DFT results

With DFT (r2SCAN), we obtain for Ba2MnN3 [P-1] a total magnetic moment per atom of 0.00 Bohr magnetons per atom.

Calculations on Co₆PtPd [P4/mmm, No. 123] (+3.6% uniaxial deformation along [110], cell otherwise fixed) with DFT (LDA) yield a total magnetic moment per atom of 1.41 Bohr magnetons per atom.

Calculations on VMo₅Sn₂ [P-4m2, No. 115] with DFT (r2SCAN) yield a mean atomic volume of 16.3 Å³/atom.

With hybrid DFT (HSE06), we obtain for UPtSn [P-62m, No. 189] (+1.5% uniaxial deformation along [1-100], cell otherwise fixed) a calculated band gap of 0.00 eV.

With DFT (r2SCAN), we obtain for LaAgPb₂Al [I-4m2, No. 119] a mean atomic volume of 26.5 Å³/atom.

With r²SCAN+D3(BJ), we obtain for HfTa2Pt2S10 [C2/m] (at 4.5 GPa) a maximum first-shell bond length around tantalum of 2.505 angstrom and a volume change of -8.461 %.

Calculations on Li₂SrO₂ [P-3m1, No. 164] with MACE-MPA-0 (machine-learned potential) yield a lowest ω_opt(Γ) (< 0 if imaginary) of 170.0 1/cm.

Calculations on C₅FeO₅ [C2/c, No. 15] with HLE17 yield an electron effective mass m* of 5.55 m0.

With DFT (PBEsol), we obtain for PuO [R-3m, No. 166] an incompressibility of 164 GPa.

With DFT (r2SCAN), we obtain for Na₂Cd₂AsP [P-4m2, No. 115] a calculated minimum direct band gap of 0.252 eV.

Calculations on La₂Pd₃PtAgGa₃ [Cm, No. 8] ((001) biaxial strain, ε = -1%) with DFT (PBEsol) yield a cell length a of 8.093 angstrom, a length of lattice vector b of 8.154 angstrom, a length of lattice vector c of 12.28 angstrom, a calculated density of 9.629 g/cm^3, a mean NN distance of 2.657 angstrom and a minimum first-shell distance around Pt of 2.503 angstrom.

With mBJ, we obtain for CdMnSe₂ [Cm, No. 8] (under biaxial strain of +1.6% in the (001) plane, other dimensions fixed) an electron effective mass m* of 0.26 m0.

With DFT (LDA), we obtain for Tl₂LiMnH₆ [P-3m1, No. 164] a total magnetic moment per atom of 0.20 Bohr magnetons per atom.

With DFT (PBEsol), we obtain for Cu₈Ga [I4/mmm, No. 139] (+2% uniaxial deformation along [001]) a N(E) within ~0.2 eV of EF of 0.319 states/eV per atom, an E_strain of 0.959 meV per atom and an applied uniaxial stress (σ > 0 for tension) of 1.418 GPa.

With DFT (PBEsol), we obtain for Ti₄InPbN₂ [P-6m2, No. 187] (under biaxial strain of -3.6% in the (0001) plane, other dimensions fixed) a calculated band gap of 0.00 eV.

Calculations on MoTlO₄ [Cmmm, No. 65] with PBEsol+SOC yield a total magnetic moment per atom of 0.15 Bohr magnetons per atom.

Calculations on ZnIn2Se4 [P-42m] with DFT (PBEsol) yield an electron effective mass m* of 0.11 m0.

Calculations on Sr₂Si₃ [Cmcm, No. 63] with r²SCAN-L yield a N(E) within ~0.2 eV of EF of 0.490 states/eV per atom.

With SCAN+rVV10, we obtain for Ba3Sn2Ge2 [Immm] (on the lattice of Ba3Ga2Ge2) a N(E) within ~0.2 eV of EF of 0.487 states/eV per atom.

With HSE06+BSE, we obtain for C₆H₂Br₄ [P2₁/c, No. 14] (in the unit cell of C₆H₂Cl₄) a binding energy Eb of the lowest-energy direct exciton of 1.058 eV and a refractive index n at 589 nm with electron-hole interaction of 2.248.

Calculations on V₂CuZn [Ama2, No. 40] with SevenNet-0 (machine-learned potential) yield a heat of formation of 0.08 eV per atom.

With DFT (PBEsol), we obtain for Mn₃Al₂Sn [Cmmm, No. 65] a total magnetic moment per atom of 1.14 Bohr magnetons per atom.

Calculations on In4AsSb3 [Pc] with DFT (r2SCAN) yield a mean atomic volume of 33.5 Å³/atom.

With DFT (LDA), we obtain for C₇H₅P [Pc, No. 7] (-0.5% uniaxial deformation along [010]) (remark: doubtful: the cell may not be fully relaxed) a calculated minimum direct band gap of 3.233 eV.

Calculations on dirubidium uranium hexafluoride [P-62m, No. 189] with HISS yield a calculated band gap of 5.29 eV.

Calculations on AgAuS₂ [C2/m, No. 12] ((010) biaxial strain, ε = +0.75%) with rev-vdW-DF2 yield a N(E) within ~0.2 eV of EF of 0.117 states/eV per atom, an E_strain of 0.358 meV per atom and an average of the two in-plane principal stresses (tension taken as positive) of 0.474 GPa.

With DFT (PBEsol), we obtain for NaBaAgTiS₄ [I-4, No. 82] a mh* (harmonic average over directions) of 0.667 m0, an elastic stiffness c11 of 73.03 GPa, an elastic stiffness c12 of 43.92 GPa, an elastic stiffness c13 of 28.56 GPa and an elastic stiffness c33 of 56.50 GPa.

With vdW-DF-C09, we obtain for Y₂ScInN₄ [Pmmm, No. 47] (in the unit cell of Y₂ScGaN₄) a calculated band gap of 0.61 eV.

Calculations on CoAu₂Ni₃Si₆ [P4mm, No. 99] with MACE-MPA-0 (machine-learned potential) (remark: doubtful: it relaxed to a cell whose proportions differ from the given one's by over 8%) yield a heat of formation of -0.19 eV per atom.

Calculations on MnCrB₈ [P2/m, No. 10] with hybrid DFT (HSE06) yield a heat of formation of -0.08 eV per atom.

With DFT (r2SCAN), we obtain for CaMnCl₅ [C2/c, No. 15] a mean bond length between the Mn site and its 6 nearest neighbours of 2.383 angstrom.

With LAK, we obtain for C₂₆H₁₀F₂N₄S₂ [P-1, No. 2] (remark: doubtful) a mh* (harmonic average over directions) of 2.110 m0.